Computed values

PBE0@PBE run on monoclinic Li₂H₂OS (space group No. 6) finished: theoretical lowest direct band-gap energy E_dir = 5.369 eV